Calculated properties

Within rev-vdW-DF2, a BaMgAg(001) slab (space group No. 62) (4.5 Å thin film) (remark: doubtful: it includes the strain energy of another functional's geometry) is found to have a specific surface energy of 0.55 J/m2. The neutral La self-interstitial (La$_{\mathrm{i}}$) in La$_2$MoO$_6$ (space group No. 14) (36 atoms per supercell) was studied in HSE (remark: doubtful: two programs disagree under PBEsol), where its computed energy gap between occupied and unoccupied states equals 1.760 eV. Ag$_7$AuAl$_6$ (space group No. 38) was studied in GGA-PBEsol (remark: doubtful: the cell and its end members may not have kept one structure), where its mixing energy relative to Au$_4$Al$_3$ and Ag$_4$Al$_3$ in the I4/mmm structure equals 0.631 meV atom⁻¹. Within SOGGA, neutral Mg on the Y site (Mg$_{\mathrm{Y}}$) in Mg$_3$YZn$_3$ (space group No. 176) (pure-element reservoirs, 28-atom supercell) is found to have an E$_{form}$ of 0.98 eV. Within r2SCAN+SOC, a ZrTaC$_2$(100) slab (space group No. 129) (4.8 Å thin film) is found to have a computed band-gap energy of 0.00 eV. Within GGA-PBEsol, a Cd dopant on a vanadium site (Cd$_{\mathrm{V}}$) in alpha-trizinc divanadate (1/4 substitution) (remark: doubtful: the moment doesn't fit the electron count, so bands are partly filled on this k-mesh) is found to have a total spin moment m$_s$ of the cell of 2.5 μ_B and a largest on-site spin moment of 0.620 μ_B. A neutral He interstitial in Bi2O3 (space group Pbcn) (40-atom cell, Bi-rich) was studied in PET-MAD-S 1.6+D3(BJ) (machine-learned potential), where its E$_{form}$ equals 0.97 eV. Within r²SCAN, neutral Cu on the Zn site (Cu$_{\mathrm{Zn}}$) in Ti$_3$CuZn$_2$ (space group No. 123) (pure-element reservoirs, 24-atom supercell) is found to have an E$_{form}$ of 0.46 eV. An Ag dopant on a Nb site (Ag$_{\mathrm{Nb}}$) in rhombohedral potassium metaniobate (1/7 substitution) was studied in r²SCAN, where its substitutional energy equals 13.24 eV. Within OFR2, BaAu$_4$As$_2$ (space group No. 12) is found to have a density of states within about 0.2 eV of the Fermi energy of 0.275 states/eV per atom. an ordered AgCl$_{0.5}$Br$_{0.5}$(110) slab (space group No. 122) (4.2 Å thin film) was studied in MS2, where its IP equals 6.17 eV. Within HSE, a RuSn$_2$(100) slab (space group No. 140) (9.5 Å thin film) is found to have an E$_{vac}$ − E$_F$ of 4.35 eV.